DFT results

Task: estimate the r2SCAN meta-GGA result for rhombohedral Ni2Sb3 [R-3c].
Answer: volume 20 Å³/atom

Q: What does r2SCAN+rVV10 give for tetragonal Rb2HgSiTe4 [I-42m]?
A: The volume is 35 Å³/atom.

Q: What does r2SCAN+rVV10 give for triclinic PdBr4Cl [P-1]?
A: The volume is 30 Å³/atom.

Task: estimate the r2SCAN meta-GGA result for tetragonal TiNb4Zn [P4/mmm].
Answer: volume 17 Å³/atom

Q: What does r2SCAN meta-GGA give for Fe4GeAs3 [Pm]?
A: The volume is 14 Å³/atom.

Task: estimate the r2SCAN+rVV10 result for monoclinic CsTi5Te8 [C2/m].
Answer: volume 28 Å³/atom

Task: estimate the r2SCAN meta-GGA result for cubic W3Cr [Fm-3m].
Answer: volume 15 Å³/atom

Task: estimate the r2SCAN+rVV10 result for monoclinic Ni3FeSe8 [C2/m].
Answer: volume 18 Å³/atom

Q: What does r2SCAN+U give for rhombohedral Co2Ti3P6TeO24 [R3]?
A: The volume is 12 Å³/atom.

Task: estimate the r2SCAN meta-GGA result for Nb2Co3Ga2 [R3m].
Answer: volume 14 Å³/atom

Q: What does r2SCAN meta-GGA give for tetragonal Mg3IrPd2 [P4/mmm]?
A: The volume is 15 Å³/atom.

Q: What does r2SCAN meta-GGA give for monoclinic La3Ni2Sn4 [C2/m]?
A: The volume is 25 Å³/atom.

Task: estimate the r2SCAN meta-GGA result for monoclinic CeZrN2Te [P21/m].
Answer: volume 20 Å³/atom

Q: What does r2SCAN meta-GGA give for tetragonal MgRhPd2B [P4/mmm]?
A: The volume is 14 Å³/atom.

Task: estimate the r2SCAN+rVV10 result for Ba3Mg2Bi2Sb2 [C2/m].
Answer: volume 36 Å³/atom

Q: What does r2SCAN+rVV10 give for monoclinic K2PbBr6 [P21/c]?
A: The volume is 33 Å³/atom.